When Ga3ScO6 (No. 148) is calculated with MACE-MPA-0+D3(BJ) (machine-learned potential), the volume is 10.3 Å³ per atom.

We ran PBE0@PBE on Zn2As2O7 (zinc pyroarsenate) (No. 12) and found that its calculated smallest direct gap is 4.724 eV.

When Fe4Co5Pd (No. 65) is calculated with DFT (PBEsol), the formation energy is 0.07 eV per atom.

We ran r2SCAN meta-GGA on Ba2CaWO6 (barium calcium tungsten oxide) (No. 87) (-4.5% biaxial strain in the (110) plane) (remark: doubtful) and found that its mean electron effective mass is 0.84 electron masses.